First-principles data

According to r²SCAN, MnHfGe2 in Pbam, orthorhombic has a volume of 16.0 Å³/atom.
At the r²SCAN level, ordered Ba0.25Sr0.75TiO3 in P4/mmm, tetragonal shows a volume of 12.1 Å³/atom.
At the r²SCAN level, GdNaCs2Br6 in Fm-3m, cubic shows a volume of 37.0 Å³/atom.
At the r²SCANh level, Hf7CrZn16O32 in C2/m, monoclinic shows a volume of 12.4 Å³/atom.
At the r²SCAN level, B2 BeFe (nonmagnetic calculation) shows a volume of 8.7 Å³/atom.
According to r²SCAN+rVV10, SrCoGe3 in I4mm has a volume of 18.5 Å³/atom.
At the r²SCAN+U level, Ti4Cr2Ba2O13 in C2/m, monoclinic shows a volume of 12.6 Å³/atom.
According to r²SCAN0, SnMg7Ca24O32 in Fmmm, orthorhombic has a volume of 12.8 Å³/atom.